Computed values

Ba2SbBr(10-14) slab [R-3m] | DFT (r2SCAN) | specific surface energy: 0.30 J m⁻²
Ba2PI [R-3m], (0001) surface | r²SCAN+rVV10 | specific surface energy: 0.44 J m⁻²
GeSeS(110) slab [I212121] | r²SCAN+rVV10 | specific surface energy: 0.53 J m⁻²
Ag13Ta12N11(0001) slab [P-3m1] | DFT (r2SCAN) | specific surface energy: 0.89 J m⁻²
Zr2Pd2N(01-11) slab [P-3m1] | DFT (r2SCAN) | specific surface energy: 1.25 J m⁻²
ZrPtGe [P-62m], (20-21) surface | DFT (r2SCAN) | specific surface energy: 1.59 J m⁻²
InGaTe2(10-17) slab [R3m] | DFT (r2SCAN) (remark: may be polar) | specific surface energy: 0.34 J m⁻²
Li4Mg2HfZr3N8(0001) slab [R-3m] | DFT (r2SCAN) | specific surface energy: 0.52 J m⁻²
Zr2Fe3Ni(111) slab [Pmma] | DFT (r2SCAN) | specific surface energy: 2.33 J m⁻²
Ti3BN(023) slab [Cmcm] | DFT (PBEsol) | specific surface energy: 2.56 J m⁻²
SrMg2Se3(10-11) slab [P-3m1] | r²SCAN+rVV10 | specific surface energy: 0.60 J m⁻²
Cu2HfI6(110) slab [P21/c] | r²SCAN+rVV10 | specific surface energy: 0.16 J m⁻²